First-principles data

orthorhombic NiPtFe2 (space group Cmmm), -2% biaxial strain in the (010) plane | PBEsol | net moment 1.6 μB per atom
monoclinic Co8RuPd (space group P2/m), -2% biaxial strain in the (010) plane | PBEsol | net moment 1.3 μB per atom
eskolaite (Cr2O3), -1% biaxial strain in the (10-10) plane | WC | net moment 0.0 μB per atom
trigonal MoWV2Te8 (space group P3m1), +0.5% biaxial strain in the (0001) plane | PBE | net moment 0.2 μB per atom
Zn2CrGe2 (space group Imm2) | BLYP (remark: doubtful: it relaxed to a cell whose proportions differ from the given one's by over 8%) | net moment 0.7 μB per atom
tetragonal VCuKN2 (space group P-4m2), +2% uniaxial strain along [110], other dimensions held | PBE | net moment 0.2 μB per atom
VSe2, sheet, on the lattice of TaSe2 | PBE | net moment 0.3 μB per atom
monoclinic Fe2Pd (space group C2/m) | revTPSS (remark: not the ground state) | net moment 0.0 μB per atom
VPBr, sheet, +2% biaxial strain in its plane | HSE06 (remark: doubtful: a missing or small moment may come from starting with too little spin, or none) | net moment 0.0 μB per atom
tetragonal PbRuBa2O6 (space group P4/mmm), +3.6% uniaxial strain along [100] | PBEsol | net moment 0.3 μB per atom
hexagonal FeSc2O3S (space group P-6m2), spins alternating (10-10) planes | PBEsol | net moment 0.0 μB per atom
tetragonal CuNi3 (space group I4/mmm), +3% uniaxial strain along [110] | PBEsol | net moment 0.4 μB per atom
rhombohedral Zn2Cu3O5 (space group R-3m) | r2SCAN | net moment 0.3 μB per atom
cubic SnAuGd (space group F-43m), on the lattice of ScAuSn | HSE06 | net moment 2.3 μB per atom
Co2Ni2SiGe (space group P3m1), at 2.5 GPa | PBEsol (remark: doubtful) | net moment 0.0 μB per atom
cubic SnNi2Mo (space group Fm-3m), +1.5% biaxial strain in the (001) plane | PBEsol | net moment 0.3 μB per atom
monoclinic VTiHfN3 (space group C2/m) | PBE (remark: doubtful) | net moment 0.1 μB per atom
trigonal Cu2Co2PtIr (space group P3m1), +1.5% uniaxial strain along [0001], other dimensions held | PBEsol | net moment 0.6 μB per atom
tetragonal CdAu2Gd2 (space group P4/mbm) | PBE+U | net moment 3.0 μB per atom
tetragonal VCrSr2O6 (space group P4/mmm), P4/mmm order with 67% unlike pairs | PBE | net moment 0.2 μB per atom
cubic CrN | PBEsol (remark: not the ground state) | net moment 0.9 μB per atom
trigonal VWS2Te2 (space group P3m1), +4.5% biaxial strain in the (0001) plane, other dimensions held | LDA | net moment 0.1 μB per atom
monoclinic OsCrO5 (space group C2/c) | r2SCAN | net moment 0.0 μB per atom
tetragonal MnBaSb2 (space group I4/mmm), at 4 GPa | PBE+U | net moment 0.0 μB per atom